TeSe3O8 (space group Pm), +2% uniaxial deformation along [010]; r2SCAN+D3(BJ); lattice constant a: 4.476 Å; lattice constant b: 5.231 Å; lattice constant c: 7.396 Å; density: 4.723 g/cm³; mean distance to the nearest neighbour: 1.722 Å; shortest distance from Se to its first shell of neighbours: 1.627 Å
Ti6Bi2P (space group P-62m); revTPSS; formation energy: -0.58 eV per atom
LaY2Co2B2O3 (space group I4/mmm), ε_biax = -0.5% in the (001) plane; GGA-PBEsol; volume: 12.2 Å³ per atom
HfCrRuAl (space group F-43m); rSCAN (remark: doubtful: it includes the strain energy of another functional's geometry); formation energy: -0.59 eV per atom
PdCuBiSeS (space group Cmc21); SevenNet-0 (machine-learned potential); lowest optical phonon at the zone centre (negative if imaginary): 28.03 cm⁻¹
U2TlSe6 (space group Immm), ε_biax = +3.6% in the (001) plane; OFR2; density of states within about 0.2 eV of the Fermi level: 0.807 states/eV per atom; spin polarisation near the Fermi level: 85.71 %; largest spin moment on one atom: 1.855 μB
TiMnFe2Ir2Al2 (space group P-4m2); WC; density of states within about 0.2 eV of the Fermi level: 0.571 states/eV per atom; spin polarisation near the Fermi level: 85.23 %; largest spin moment on one atom: 2.810 μB
Ga6As3Sb2Bi (space group C2/m); r²SCAN; density of states within about 0.4 eV of the Fermi level: 0.425 states/eV per atom
Cu3As2O8 (space group P-1), -2.25% uniaxial deformation along [100]; PBEsol+DMFT (remark: not the ground state); calculated band gap: 3.61 eV
C22H12S2 (space group P21), +4.5% shear strain between [010] and [100]; PBEsol+D3(BJ) (remark: doubtful: the cells may differ in a second way, such as a distortion that only some of them made, so their differences needn't come from the stated change); calculated band gap: 1.33 eV
CAl4F6O (space group R3m); rVV10; density: 1.861 g/cm³; mean distance to the nearest neighbour: 1.630 Å; lattice constant a: 11.34 Å; lattice constant c: 6.002 Å
Cs2RbLaF6 (space group Fm-3m); SOGGA (remark: doubtful); hole mass (harmonic mean over directions): 1.728 m_e